At the r²SCAN+rVV10 level, the reaction O-W(NtBu)2(NMe2)* + NH3 → O-W(NtBu)2(NH2)* + HNMe2 (co-reactant's ligand exchange; following O-H* + W(NtBu)2(NMe2)2 → O-W(NtBu)2(NMe2)* + HNMe2; the grafted W is bonded to one O of the surface) on α-cristobalite SiO₂(101) slab with 4.9 single Si–OH groups per square nanometer of surface (1.63 nm² cell) (remark: this method missed its lab check on barriers; a higher saddle may lie on the way) shows an activation energy from the adsorbed state of 0.86 eV, an E(TS) − E(separated reactants) of 0.15 eV, a reverse energy barrier starting from an intermediate of 0.07 eV and a maximum rise in energy from any state to a later one on the full reaction and desorption profile of 1.18 eV.